DFT results

r²SCAN predicts that tetragonal dimagnesium cobalt pentahydride has a mass density of 2.93 g/cm3, a ΔE vs. competing phases of -59 meV per atom and an E_coh of 2.78 eV atom⁻¹. As measured, it has a density of 2.882 g/cm³.